| Formula | Symmetry | System | Functional | Remark | Result |
|---|---|---|---|---|---|
| Ba3SiO5 | I4/mcm | Au substituting for Si, 1 in 4 | DFT-PBEsol | - | substitution energy E_sub 10.88 eV |
| Sr5Ga2Bi | I4/mcm | Ga-site Sn (site 2 of 2), 12.5% Sn | DFT-r2SCAN | - | DOS within ~0.4 eV of E_F 0.747 states/eV per atom |
| YPd2Si | P63/mmc | (10-10) surface, 3.7 Å film | AM05 | - | E_vac − E_F 3.25 eV |
| SnSi2Ge3 | C2/m | - | DFT-PBEsol | - | computed band gap 0.00 eV |
| La5In3O | Fmmm | Zn substituting for In (9-fold site), 1 in 12 | DFT-PBEsol | doubtful: the average over energy may be far from the value at the Fermi level itself, and can even change the other way | DOS within ~0.4 eV of E_F 1.040 states/eV per atom |
| Hf3GaN | Cmcm | neutral Hf self-interstitial, 30-atom cell | DFT-r2SCAN | - | largest host-atom relaxation distance 0.801 Å |
| RuRhZnSn | F-43m | - | SOGGA | doubtful: it includes the strain energy of another functional's geometry | ΔE_f -0.34 eV atom⁻¹ |
| W4Ir5Zn | P4/mmm | (101) surface, 11.0 Å film | HSEsol | - | computed band gap 0.00 eV |
| Y2ScH3I6 | Cm | - | HSE06+D3(BJ) | - | ΔE_f -1.59 eV atom⁻¹ |
| LiGaPb2O6 | P-31m | (10-10) surface, 14.0 Å film | DFT-r2SCAN | - | average distance from each atom to its closest neighbor 1.974 Å; film thickness (nucleus to nucleus) 13.04 Å; shortest interatomic distance 1.885 Å |
| Ag2Al | P4/nmm | (100) surface, 7.1 Å film | DFT-r2SCAN | - | average distance from each atom to its closest neighbor 2.760 Å; film thickness (nucleus to nucleus) 5.594 Å; shortest interatomic distance 2.673 Å |
| LaCu2GaGe | I4mm | - | DFT-r2SCAN | - | unit-cell edge length a 4.244 Å; length of lattice vector c 10.11 Å |